Simulation summary

We ran SevenNet-0 (machine-learned potential) on Cd₄S₃Te (space group Cmmm, no. 65) and found that its bulk modulus B is 63 GPa.
We ran vdW-DF-cx on Ti2FeB6 (space group R-3m) and found that its magnetic moment per atom is 0.30 μ_B/atom.